LaCO3F (P-62m) | r²SCAN+D3(BJ)-ATM | volume: 12.4 Å³/atom
ZnGe (P-1), in the AlGe lattice | optB86b-vdW | calculated band gap: 0.00 eV
PtLaP (P-6m2) | WC+SOC | density of states within about 0.2 eV of the Fermi level: 0.423 states/eV per atom | mean Fermi velocity: 3.247 10⁵ m/s
Al3BPAsSb2 (Amm2) | PET-OMAD-S (machine-learned potential) (remark: doubtful: the cell is unstable against strain in DFT) | shear modulus (Hill average): 31.67 GPa | Young's modulus (Hill average): 81.91 GPa | Poisson's ratio (Hill average): 0.293 | Vickers hardness (empirical estimate): 4.782 GPa | longitudinal speed of sound in a polycrystal: 5.148 km/s | transverse speed of sound in a polycrystal: 2.784 km/s